First-principles data

crystal, space group, theory, K_0 [GPa]
Au2ZnGe, "Fm-3m, cubic", MACE-MPA-0 (machine-learned potential), 96
Ba2SrSO6, "Fm-3m, cubic", DFT-LDA, 138